Bi2TiO5 [No. 36] by DFT (r2SCAN) => electron Fröhlich coupling constant 2.17, polaron binding energy for electrons 114 meV, electron-polaron mass m_pol 0.87 m_0, hole–LO-phonon Fröhlich coupling α_h 4.03, polaronic binding energy of a hole 215 meV, average longitudinal optical (LO) phonon energy 51 meV
Mg2TiO4 [P4122] by DFT (r2SCAN) => electron Fröhlich coupling constant 5.80, hole–LO-phonon Fröhlich coupling α_h 6.70, average longitudinal optical (LO) phonon energy 84 meV